First-principles data

With r2SCAN with HSE06 band edges, we obtain for N on S's site in Mg2GeS4 (Pnma) (site 4c at 0.41 0.25 0.28) a ZPL of the conduction-band-to-defect transition (initial charge state 0) of 2.63 eV, a reorganisation energy λ for electron capture by a centre of charge 0 of 0.93 eV, a mean phonon energy Eph for capture of an electron by the 0 charge state of 33 meV, a HR factor S, lower limit (e⁻ capture, charge state 0) of 28.0, a classical nonradiative multiphonon (NMP) barrier for electron capture in charge state 0 of 0.78 eV and an Eem (radiative e⁻ capture, initial charge 0) of 1.70 eV.
Calculations on the point defect Li_{Zr} in t-ZrO2 (in the growth limit that most favours this defect) with r2SCAN with HSE06 band edges yield a midgap formation energy of 0.63 eV.
Calculations on O_{i} migration in wurtzite AlN (q=0) with r²SCAN (remark: this method missed its lab check) yield a migration energy for three-dimensional diffusion of 1.76 eV.
With r²SCAN, we obtain for Ge1 Pt1 Se1 (010) (Pca2_1) (Se termination above Pt, from the bulk band edges) an IP of 5.75 eV.
With r2SCAN+rVV10, we obtain for Mn1 Sb2 Sr1 (102) (P4/nmm) (MnSb termination above Sr) an out-of-plane displacement of outer antimony atoms (positive away from the slab centre) of 0.12 Å and an out-of-plane displacement of outer manganese atoms (positive away from the slab centre) of -0.26 Å.
With r²SCAN, we obtain for Te1 Zr2 (101) (Pnma) (Zr termination above Zr and 2 Te) an out-of-plane displacement of outer zirconium atoms (positive away from the slab centre) of -0.35 Å.
Calculations on B1 Er1 Ni4 (0001) (P6/mmm) (3 Ni termination above ErB2) with r²SCAN yield a work function Φ of 4.88 eV.
Calculations on the (201) surface of YSc3O6 (Ia-3) (ending in O (out of 4 O) over Sc, ScO, O, 3 O (out of 4 O) and Y2Sc2) with r²SCAN yield an out-of-plane displacement of outer oxygen atoms (positive away from the slab centre) of -0.17 Å.
With r²SCAN, we obtain for Na2 O5 Te2 (001) (C2/c) (O termination above Te, Na, 2 O, O, Te, Na, 2 O, Na, Te, O, 2 O, Na, Te, O and TeO) a surface formation energy of 0.28 J m-2.
Calculations on the Se_{As}–N_{As} pair in zinc-blende GaAs (F-43m) with HSE (remark: the host may rearrange around N_As–Se_As(-1)) yield a binding energy Eb (> 0 is attractive) for Fermi energy at the conduction band edge of 0.06 eV.
Calculations on Cd1 Cu2 S2 Sn1 Te2 (010) (Fmm2) (Cu2Te2 termination above CdSnS2) with r2SCAN+rVV10 yield a work function Φ of 5.34 eV.
With r2SCAN with HSE06 band edges, we obtain for the point defect Sn_{Sb} in marcasite-type RuSb2 (remark: further charges may be stable) a trap level Et − Ev (+/−) of 0.10 eV and a trap depth Ec − Et (+/−) of 0.39 eV.
With r²SCAN, we obtain for the Nb_{Sn}–N_{O} pair in cassiterite (SnO2) a binding energy Eb (> 0 is attractive) for (N_{O}-Nb_{Sn})⁺ formed from N_{O}⁰ + Nb_{Sn}⁺ of -0.15 eV and a binding energy Eb (> 0 is attractive) for (N_{O}-Nb_{Sn})⁰ formed from N_{O}⁻ + Nb_{Sn}⁺ of 0.94 eV.
With r2SCAN+rVV10 with HSE06 band edges, we obtain for the point defect Si_{Al} in Al4 In1 Sb5 (Imm2) (crystallographic site 4d, (x, y, z) = (0, 0.4, 1.0)) a zero-phonon line energy E_ZPL for capture of a hole by the defect with charge 0 of 1.29 eV, a relaxation energy E_rel (hole capture, initial charge 0) of 0.09 eV, an emission peak energy for radiative hole capture in charge state 0 of 1.20 eV and an emission FWHM at room temperature for hole capture in charge state 0 of 0.16 eV.
Calculations on the point defect V_{Se} in Mg1 S1 Se1 Zn1 (P3m1) with DD-RSH-CAM (remark: further charges may be stable) yield a trap level Et − Ev (2+/+) of 2.01 eV, a trap depth Ec − Et (2+/+) of 1.64 eV, a trap level Et − Ev (+/0) of 2.10 eV and a trap depth Ec − Et (+/0) of 1.55 eV.
With r²SCAN, we obtain for Al4 Ba1 O7 (Pnma) a ΔEf of -3.29 eV per atom.
Calculations on a neutral Ta vacancy in Sr2InTaO6 (C2/m) (Ta-rich) with r²SCAN yield an unrelaxed defect formation energy of 19.89 eV and a net moment change of 1 μ_B.
With HSE, we obtain for Mg on Al's site in α-Al2O3 (R-3c) (remark: further charges may be stable) a photoluminescence linewidth at room temperature for recombination of a conduction-band electron with the defect in charge state 0 of 0.81 eV.
Calculations on wurtzite InBi (0001) (Bi termination above In) with r2SCAN+rVV10 yield a work function Φ of 4.01 eV.
Calculations on the point defect S_{O} in Bi1 H1 O6 Se2 (Cc) (Wyckoff position 4a (0.24, 0.23, 0.13)) with r2SCAN+rVV10 with HSE06 band edges (remark: further charges may be stable) yield a trap level Et − Ev (+/0) of 0.85 eV and a trap depth Ec − Et (+/0) of 4.03 eV.
Calculations on the point defect B_{C} in C1 N4 Si2 (Aea2) with DD-RSH-CAM (remark: further charges may be stable) yield a photoluminescence linewidth at room temperature for recombination of a conduction-band electron with the defect in charge state 0 of 0.69 eV.
With r²SCAN, we obtain for F6 Rb1 Sb1 (01-12) (R-3) (F termination above F, from the bulk band edges) an IP of 10.19 eV.
Calculations on the neutral point defect V_{O} in Ge1 O3 Sr1 (P-1) (2i site at (0.04, 0.41, 0.4), O-rich conditions) with r²SCAN yield a formation energy E_f of 3.51 eV.
Calculations on the point defect Cr_{Zn} in chalcopyrite-type ZnSiP2 with r2SCAN with HSE06 band edges yield an unpaired-spin count for q = +1 of 3, an unpaired-spin count for q = 0 of 4 and an unpaired-spin count for q = -1 of 5.